{"formula": "SnAgCsF6", "sg": "P312", "xc": "r²SCAN shifted to the HSE06 gap", "photon energy at which the direct absorption coefficient reaches 1 μm⁻¹ [eV]": 5.76, "computed onset energy in excess of the band gap E_g [eV]": 1.12, "photon energy at which the direct absorption coefficient reaches 10 μm⁻¹ [eV]": 8.07, "α_direct at λ = 589 nm [per μm]": 0.00, "ideal PCE at 0.5 μm absorber thickness (direct transitions only) [%]": 0.0}
{"formula": "BiB2O4F", "sg": "P32", "xc": "r²SCAN shifted to the HSE06 gap", "photon energy at which the direct absorption coefficient reaches 1 μm⁻¹ [eV]": 5.95, "computed onset energy in excess of the band gap E_g [eV]": 0.00, "photon energy at which the direct absorption coefficient reaches 10 μm⁻¹ [eV]": 6.12, "α_direct at λ = 589 nm [per μm]": 0.00, "ideal PCE at 0.5 μm absorber thickness (direct transitions only) [%]": 0.0}
{"formula": "C13H12N4O", "sg": "P-1", "xc": "r²SCAN+rVV10 shifted to the HSE06 gap", "photon energy at which the direct absorption coefficient reaches 1 μm⁻¹ [eV]": 3.69, "computed onset energy in excess of the band gap E_g [eV]": 0.09, "photon energy at which the direct absorption coefficient reaches 10 μm⁻¹ [eV]": 3.89, "α_direct at λ = 589 nm [per μm]": 0.00, "ideal PCE at 0.5 μm absorber thickness (direct transitions only) [%]": 0.6}
{"formula": "CoBa3O4", "sg": "C2/c", "xc": "r²SCAN+U shifted to the HSE06 gap", "photon energy at which the direct absorption coefficient reaches 1 μm⁻¹ [eV]": 3.70, "computed onset energy in excess of the band gap E_g [eV]": 0.30, "photon energy at which the direct absorption coefficient reaches 10 μm⁻¹ [eV]": 4.19, "α_direct at λ = 589 nm [per μm]": 0.00, "ideal PCE at 0.5 μm absorber thickness (direct transitions only) [%]": 0.7}
{"formula": "BiFeO3", "sg": "R-3", "xc": "r²SCAN+U shifted to the HSE06 gap", "photon energy at which the direct absorption coefficient reaches 1 μm⁻¹ [eV]": 3.35, "computed onset energy in excess of the band gap E_g [eV]": 0.16, "photon energy at which the direct absorption coefficient reaches 10 μm⁻¹ [eV]": 3.98, "α_direct at λ = 589 nm [per μm]": 0.00, "ideal PCE at 0.5 μm absorber thickness (direct transitions only) [%]": 1.9}
{"formula": "PmAsO4", "sg": "I41/amd", "xc": "r²SCAN shifted to the HSE06 gap", "remark": "4f levels left out", "photon energy at which the direct absorption coefficient reaches 1 μm⁻¹ [eV]": 6.37, "computed onset energy in excess of the band gap E_g [eV]": 0.29, "photon energy at which the direct absorption coefficient reaches 10 μm⁻¹ [eV]": 7.16, "α_direct at λ = 589 nm [per μm]": 0.00, "ideal PCE at 0.5 μm absorber thickness (direct transitions only) [%]": 0.0}
{"formula": "GaAgBa4S6", "sg": "P21/c", "xc": "r²SCAN+rVV10 shifted to the HSE06 gap", "photon energy at which the direct absorption coefficient reaches 1 μm⁻¹ [eV]": 3.09, "computed onset energy in excess of the band gap E_g [eV]": 0.21, "photon energy at which the direct absorption coefficient reaches 10 μm⁻¹ [eV]": 3.80, "α_direct at λ = 589 nm [per μm]": 0.00, "ideal PCE at 0.5 μm absorber thickness (direct transitions only) [%]": 3.3}
{"formula": "HgCa2O2Br2", "sg": "C2/m", "xc": "r²SCAN shifted to the HSE06 gap", "photon energy at which the direct absorption coefficient reaches 1 μm⁻¹ [eV]": 4.69, "computed onset energy in excess of the band gap E_g [eV]": 0.47, "photon energy at which the direct absorption coefficient reaches 10 μm⁻¹ [eV]": 5.12, "α_direct at λ = 589 nm [per μm]": 0.00, "ideal PCE at 0.5 μm absorber thickness (direct transitions only) [%]": 0.0}
{"formula": "Pm3CeRb4S8", "sg": "R-3m", "xc": "r²SCAN+rVV10 shifted to the HSE06 gap", "remark": "4f levels left out", "photon energy at which the direct absorption coefficient reaches 1 μm⁻¹ [eV]": 5.16, "computed onset energy in excess of the band gap E_g [eV]": 2.31, "photon energy at which the direct absorption coefficient reaches 10 μm⁻¹ [eV]": 5.30, "α_direct at λ = 589 nm [per μm]": 0.00, "ideal PCE at 0.5 μm absorber thickness (direct transitions only) [%]": 2.4}
{"formula": "Ba3V4P6O24", "sg": "P21", "xc": "r²SCAN+U shifted to the HSE06 gap", "photon energy at which the direct absorption coefficient reaches 1 μm⁻¹ [eV]": 3.23, "computed onset energy in excess of the band gap E_g [eV]": 0.14, "photon energy at which the direct absorption coefficient reaches 10 μm⁻¹ [eV]": 5.34, "α_direct at λ = 589 nm [per μm]": 0.00, "ideal PCE at 0.5 μm absorber thickness (direct transitions only) [%]": 2.6}
{"formula": "MnInB2O6", "sg": "P-1", "xc": "r²SCAN+U shifted to the HSE06 gap", "photon energy at which the direct absorption coefficient reaches 1 μm⁻¹ [eV]": 3.25, "computed onset energy in excess of the band gap E_g [eV]": 0.10, "photon energy at which the direct absorption coefficient reaches 10 μm⁻¹ [eV]": 4.16, "α_direct at λ = 589 nm [per μm]": 0.00, "ideal PCE at 0.5 μm absorber thickness (direct transitions only) [%]": 1.4}
{"formula": "AlCs3F6", "sg": "R-3", "xc": "r²SCAN shifted to the HSE06 gap", "photon energy at which the direct absorption coefficient reaches 1 μm⁻¹ [eV]": 9.02, "computed onset energy in excess of the band gap E_g [eV]": 0.45, "photon energy at which the direct absorption coefficient reaches 10 μm⁻¹ [eV]": 9.68, "α_direct at λ = 589 nm [per μm]": 0.00, "ideal PCE at 0.5 μm absorber thickness (direct transitions only) [%]": 0.0}
{"formula": "K2Co(SeO4)2·2H2O", "sg": "P-1", "xc": "r²SCAN+U shifted to the HSE06 gap", "photon energy at which the direct absorption coefficient reaches 1 μm⁻¹ [eV]": 5.31, "computed onset energy in excess of the band gap E_g [eV]": 0.69, "photon energy at which the direct absorption coefficient reaches 10 μm⁻¹ [eV]": 5.85, "α_direct at λ = 589 nm [per μm]": 0.00, "ideal PCE at 0.5 μm absorber thickness (direct transitions only) [%]": 0.0}
{"formula": "ordered Na0.6Li0.4Br0.6Cl0.4", "sg": "I4/mmm", "xc": "r²SCAN+rVV10 shifted to the HSE06 gap", "photon energy at which the direct absorption coefficient reaches 1 μm⁻¹ [eV]": 5.56, "computed onset energy in excess of the band gap E_g [eV]": 0.02, "photon energy at which the direct absorption coefficient reaches 10 μm⁻¹ [eV]": 6.43, "α_direct at λ = 589 nm [per μm]": 0.00, "ideal PCE at 0.5 μm absorber thickness (direct transitions only) [%]": 0.0}
{"formula": "CaRhIO6", "sg": "P-31c", "xc": "r²SCAN shifted to the HSE06 gap", "photon energy at which the direct absorption coefficient reaches 1 μm⁻¹ [eV]": 3.69, "computed onset energy in excess of the band gap E_g [eV]": 0.24, "photon energy at which the direct absorption coefficient reaches 10 μm⁻¹ [eV]": 3.73, "α_direct at λ = 589 nm [per μm]": 0.00, "ideal PCE at 0.5 μm absorber thickness (direct transitions only) [%]": 0.6}
{"formula": "C10H12CoN6O6", "sg": "C2/c", "xc": "r²SCAN+rVV10 shifted to the HSE06 gap", "photon energy at which the direct absorption coefficient reaches 1 μm⁻¹ [eV]": 3.15, "computed onset energy in excess of the band gap E_g [eV]": 0.04, "photon energy at which the direct absorption coefficient reaches 10 μm⁻¹ [eV]": 3.16, "α_direct at λ = 589 nm [per μm]": 0.00, "ideal PCE at 0.5 μm absorber thickness (direct transitions only) [%]": 2.9}